- gaseous BiF: PBE0-D3(BJ) (remark: spin-orbit coupling is treated only roughly) interatomic distance between the central bismuth atom and the fluorine atom of the ligand 2.021 angstrom, central Bi atomic charge from intrinsic atomic orbitals 0.59 e, q_Bader(Bi), central atom 0.69 e
- gaseous BiFCl2: PBE0-D3(BJ) interatomic distance between the central bismuth atom and the fluorine atom of the ligand 1.997 angstrom, interatomic distance between the central bismuth atom and the chlorine atom of the ligand 2.416 angstrom, central Bi atomic charge from intrinsic atomic orbitals 1.36 e, q_Bader(Bi), central atom 1.74 e